{"formula": "MgZrN2", "sg": "I41/amd", "xc": "r2SCAN + SOC", "remark": "The undoped crystal's own electrons and holes change the coefficient by 10 μV/K or more up to 10¹⁸ per cm³ at 900 K, and the second set's often at heavier doping and lower temperature too. Those values hang on the gap, and on giving electrons and holes the same relaxation time. r2SCAN usually makes a gap too narrow. HSE06 gives these bands a gap of 1.57 eV", "undoped Seebeck coefficient with scattering by density of states (600 K) [μV/K]": -786, "undoped Seebeck coefficient with scattering by density of states (900 K) [μV/K]": -557}
{"formula": "Ba2AuN", "sg": "R-3m", "xc": "r2SCAN + SOC", "remark": "The undoped crystal's own electrons and holes change the coefficient by 10 μV/K or more up to 10¹⁸ per cm³ at 600 K and up to 10¹⁹ at 900 K, and the second set's often at heavier doping and lower temperature too. Those values, of which some even have their sign reversed, hang on the gap, and on giving electrons and holes the same relaxation time. r2SCAN usually makes a gap too narrow. HSE06 gives these bands a gap of 0.93 eV", "undoped Seebeck coefficient with scattering by density of states (600 K) [μV/K]": -545, "undoped Seebeck coefficient with scattering by density of states (900 K) [μV/K]": -367}
{"formula": "SnCdCu2Se2S2", "sg": "No. 5", "xc": "HSE06 + SOC", "undoped Seebeck coefficient with scattering by density of states (600 K) [μV/K]": -690, "undoped Seebeck coefficient with scattering by density of states (900 K) [μV/K]": -450}
{"formula": "intermetallic Li3TbBi2", "sg": "No. 164", "xc": "r2SCAN + SOC", "remark": "The undoped crystal's own electrons and holes change the coefficient by 10 μV/K or more up to 10²⁰ per cm³ at 300 K, up to 10²⁰ at 600 K and up to 10²⁰ at 900 K, and the second set's often at heavier doping and lower temperature too. Those values, of which some even have their sign reversed, hang on the overlap, and on giving electrons and holes the same relaxation time. r2SCAN can close a real gap. In the DFT code and without spin-orbit coupling, HSE06 gives these bands a gap of 0.02 eV", "undoped Seebeck coefficient with scattering by density of states (300 K) [μV/K]": 31, "undoped Seebeck coefficient with scattering by density of states (600 K) [μV/K]": 61, "undoped Seebeck coefficient with scattering by density of states (900 K) [μV/K]": 63}
{"formula": "Al2SiO", "sg": "No. 122", "xc": "HSE06 + SOC", "undoped Seebeck coefficient with scattering by density of states (300 K) [μV/K]": -56, "undoped Seebeck coefficient with scattering by density of states (600 K) [μV/K]": -61, "undoped Seebeck coefficient with scattering by density of states (900 K) [μV/K]": -58}
{"formula": "YBiS3", "sg": "P21/m", "xc": "r2SCAN + SOC", "undoped Seebeck coefficient with scattering by density of states (900 K) [μV/K]": 425}
{"formula": "SrBiO3 (strontium bismuth oxide)", "sg": "No. 15", "xc": "HSE06 + SOC", "undoped Seebeck coefficient with scattering by density of states (900 K) [μV/K]": -693}
{"formula": "Al4CdSb4S", "sg": "No. 160", "xc": "r2SCAN + SOC", "remark": "The undoped crystal's own electrons and holes change the coefficient by 10 μV/K or more up to 10¹⁸ per cm³ at 900 K, and the second set's often at heavier doping and lower temperature too. Those values hang on the gap, and on giving electrons and holes the same relaxation time. r2SCAN usually makes a gap too narrow. HSE06 gives these bands a gap of 1.14 eV", "undoped Seebeck coefficient with scattering by density of states (600 K) [μV/K]": -493, "undoped Seebeck coefficient with scattering by density of states (900 K) [μV/K]": -345}
{"formula": "Ga2Se5 (gallium selenide)", "sg": "No. 87", "xc": "r2SCAN + SOC", "undoped Seebeck coefficient with scattering by density of states (900 K) [μV/K]": -755}
{"formula": "InSb2S4F", "sg": "No. 12", "xc": "HSE06 + SOC", "undoped Seebeck coefficient with scattering by density of states (900 K) [μV/K]": -976}
{"formula": "Ruddlesden-Popper Zr3Ba4S10", "sg": "No. 139", "xc": "HSE06 + SOC", "undoped Seebeck coefficient with scattering by density of states (600 K) [μV/K]": -1017, "undoped Seebeck coefficient with scattering by density of states (900 K) [μV/K]": -686}
{"formula": "beta-FeP4", "xc": "r2SCAN + SOC", "remark": "The undoped crystal's own electrons and holes change the coefficient by 10 μV/K or more up to 10¹⁸ per cm³ at 900 K, and the second set's often at heavier doping and lower temperature too. Those values hang on the gap, and on giving electrons and holes the same relaxation time. r2SCAN usually makes a gap too narrow", "undoped Seebeck coefficient with scattering by density of states (600 K) [μV/K]": -110, "undoped Seebeck coefficient with scattering by density of states (900 K) [μV/K]": -54}